First-principles data

Crystal & System & Functional & Remark & Vertical CTL (+1 → +2) referenced to the VBM of a-HfO2 [eV] & Reorganisation energy released in charge state +2 after vertical charge transition from +1 [eV] & Mass-weighted displacement ΔQ between charge states +2 and +1 [amu^½ Å] \\
\hline
an O vacancy near the interface of amorphous HfO2 on amorphous Al2O3 & 1.7 Å into the amorphous HfO2 from interface 2, at a site bonded to 1 Al + 2 Hf & HSE06 hybrid DFT & one site in one model; includes a wider rearrangement of the stack; the carrier is trapped on other atoms nearby; not converged with the cell's size; a lower structure may be missing; this method missed its lab check & 2.89 & 1.29 & 4.4 \\